First-principles data

Formula & Symmetry & System & Theory & Remark & Result \\
\hline
trigonal Hf$_3$Zr$_3$PdSb$_2$ & P31m & neutral zirconium vacancy (V$_{Zr}$), 27-atom cell & r2SCAN+SOC & - & density of electronic states g(E) within roughly 0.4 eV on either side of the Fermi level 0.754 states/eV per atom \\
cubic YGa$_3$ & Pm-3m & calcium at the yttrium position (Ca$_{Y}$), 1 in 8 & DFT (PBEsol) & doubtful & density of electronic states g(E) within roughly 0.4 eV on either side of the Fermi level 0.375 states/eV per atom \\
hexagonal Sc$_2$CS & P6$_3$/mmc & - & r2SCAN meta-GGA & - & density of electronic states g(E) within roughly 0.4 eV on either side of the Fermi level 0.049 states/eV per atom \\
TiPdTe4 & P-3m1 & Sn substituting for Ti, 1 in 4 & HSE06 hybrid DFT & - & density of electronic states g(E) within roughly 0.4 eV on either side of the Fermi level 0.266 states/eV per atom \\
rhombohedral SnGe$_3$ & R-3m & silicon at the tin position (Si$_{Sn}$), 1 in 8 & HSE06 hybrid DFT & - & density of electronic states g(E) within roughly 0.4 eV on either side of the Fermi level 0.038 states/eV per atom \\
hexagonal BaPtCu & P-6m2 & nickel at the platinum position (Ni$_{Pt}$), 1 in 8 & DFT (PBEsol) & - & density of electronic states g(E) within roughly 0.4 eV on either side of the Fermi level 0.469 states/eV per atom \\
La6CoZn2 & P-62m & neutral La vacancy (14-fold site), 27-atom cell & BEEF-vdW & - & density of electronic states g(E) within roughly 0.4 eV on either side of the Fermi level 1.279 states/eV per atom \\
YTi2Co3 & P4/mmm & Hf substituting for Ti, 1 in 8 & HSE06 hybrid DFT & - & density of electronic states g(E) within roughly 0.4 eV on either side of the Fermi level 0.343 states/eV per atom; spin polarisation in the vicinity of the Fermi level 47.77 %; total spin moment per cell 8.669 μ_B; maximum local spin moment 1.753 μ_B \\